Within DFT-PBEsol, LaHfNbO6 (space group P-31c) is found to have a bulk modulus B of 140 GPa. Within DFT (r2SCAN), Sc2RuCo (space group P4/mmm) is found to have a bulk modulus B of 139 GPa. Within DFT-PBEsol, RbLiCdS2 (space group I-4m2) is found to have a bulk modulus B of 27 GPa. ordered WGe0.25Si1.75 (space group P4mm) was studied in DFT-PBEsol, where its bulk modulus B equals 227 GPa. RbLi2Bi (space group Fm-3m) was studied in DFT-PBEsol, where its bulk modulus B equals 22 GPa. Within DFT-PBEsol, Ta2NbPd6Al3 (space group Cmmm) is found to have a bulk modulus B of 199 GPa. Within SevenNet-0+D3(BJ) (machine-learned potential), ZnSe2C2O6F6 (space group R-3) is found to have a bulk modulus B of 21 GPa. Within SevenNet-l3i5 (machine-learned potential), MoTi3C2Si2 (space group Pmm2) is found to have a bulk modulus B of 150 GPa. Within PET-OMAD-S (machine-learned potential), C15 ZrCr2 is found to have a bulk modulus B of 167 GPa. When it is measured, the bulk modulus is 162 GPa (C15). Mg4ZnO5 (space group Immm) was studied in rigid-ion Morse (force field), where its bulk modulus B equals 172 GPa. AgInSn (space group Ima2) was studied in DFT-PBEsol, where its bulk modulus B equals 68 GPa. Within PET-OMAD-S (machine-learned potential), TiRuNiAl (space group P4mm) is found to have a bulk modulus B of 182 GPa. Within DFT-PBEsol, In3Ga2AlP6 (space group C222) is found to have a bulk modulus B of 75 GPa. Within PET-OMat-S (machine-learned potential), SnFe3Ge2 (space group P6/mmm) is found to have a bulk modulus B of 104 GPa. Within PET-OMat-S (machine-learned potential), CaMgGe (space group F-43m) is found to have a bulk modulus B of 36 GPa. CaWO3 (space group R-3c) was studied in DFT-PBEsol, where its bulk modulus B equals 196 GPa. Within rVV10, In2GaTeSe2 (space group P3m1) is found to have a bulk modulus B of 28 GPa. Within HISS, MgScPdNi (space group F-43m) is found to have a bulk modulus B of 106 GPa. MnNb (space group Pm-3m) was studied in DFT-PBEsol, where its bulk modulus B equals 241 GPa. Mg4Hg2Se2TeS3 (space group C2) was studied in DFT-PBEsol, where its bulk modulus B equals 50 GPa. IrAl6Si2 (space group P-62m) was studied in DFT-PBEsol, where its bulk modulus B equals 111 GPa. Within SevenNet-l3i5 (machine-learned potential), BaSr3Au4Sn2 (space group C2) is found to have a bulk modulus B of 40 GPa. Within hybrid DFT (HSE06), Fe5Ga (space group C2/m) is found to have a bulk modulus B of 136 GPa. Pb2NH (space group P-3m1) was studied in PET-MAD-S 1.6 (machine-learned potential), where its bulk modulus B equals 48 GPa.